Within B3LYP-D4/C-PCM with 12 explicit outer waters, the aqueous species Mn(OH)(H₂O)₅⁺ (octahedral, S = 5/2) is found to have an average Mn–OH bond length of 2.114 angstrom, an average Mn–O distance to the coordinated water molecules of 2.257 angstrom, an average number of H-bonds donated to outer-shell waters of 10.3 and an average number of solute–outer water hydrogen bonds with the solute as acceptor of 4.7.